First-principles data

* low-density non-crystalline InGaZnO₄ (mass density 4.75 g/cm³), Ga atom (bonded to 4 O; 3.29 Å from the defect) at an O vacancy holding two H (charge +2; as one H on metal and a hydroxyl; the missing O was bonded to 2 In and 1 Ga; nearest metals Ga at 1.7 Å, In at 2.0 Å, In at 2.4 Å, Ga at 3.3 Å and Zn at 3.8 Å): r2SCAN meta-GGA (remark: such values missed their lab check; a learned potential made the glass) nuclear quadrupole coupling constant C_Q of ⁷¹Ga 33.6 MHz, asymmetry parameter η of the electric field gradient tensor 0.32